Simulation summary

| Crystal | Symmetry | Case | Theory | Result |
|---|---|---|---|---|
| post-perovskite MgGeO3 | - | -1% (100) biaxial strain | GGA-PBEsol | median energy of the optical transitions 10.39 eV; energy relative to the unstrained cell 2.905 meV/atom; mean in-plane stress, positive in tension -4.772 GPa |
| BiCa5PO2 | Cm | - | r²SCAN | median energy of the optical transitions 4.187 eV |
| Al4GaInSb4P2 | Cm | - | r²SCAN | median energy of the optical transitions 4.040 eV |
| β-GaSe | - | +1% uniaxial deformation along [0001], cell otherwise fixed | TASK | median energy of the optical transitions 5.997 eV |
| InCsSe | P4/nmm | - | r²SCAN | median energy of the optical transitions 3.557 eV |
| YLuC3N6 | Cm | - | GGA-PBEsol | median energy of the optical transitions 6.552 eV |
| NaKRbSb | P63mc | - | GGA-PBEsol | median energy of the optical transitions 2.724 eV |
| SnCdPb2S4 | Cmmm | - | r²SCAN | median energy of the optical transitions 3.349 eV |
| Sr2HgGe | Fm-3m | - | r²SCAN | median energy of the optical transitions 0.653 eV |
| BNH5Br | Cmc21 | - | HLE17 | median energy of the optical transitions 11.14 eV |
| SnZrHf2O8 | P-42m | - | mBEEF | median energy of the optical transitions 8.998 eV |
| Zn3Sn2MgO6 | P4mm | - | rev-vdW-DF2 | median energy of the optical transitions 5.006 eV; hole mass (harmonic mean over directions) 0.829 m_e |
| B3N2P | Fmm2 | - | HSE06+BSE | median energy of the optical transitions 4.762 eV |
| chalcopyrite MgSiAs2 | I-42d | -4.5% biaxial strain in the (100) plane, other dimensions held | r²SCAN | median energy of the optical transitions 4.829 eV; energy relative to the unstrained cell 47.90 meV/atom; mean in-plane stress, positive in tension -7.973 GPa |
| CO | Pnma | external pressure of 0.5 GPa | HLE17 | median energy of the optical transitions 10.83 eV |
| Al2Ga2ZnMgO8 | Imm2 | - | GGA-PBEsol | median energy of the optical transitions 10.57 eV |